First-principles data

## rhombohedral BiSbSe2Te (R3m, #160)
PBEsol+D3 results
volume: 28 Å³/atom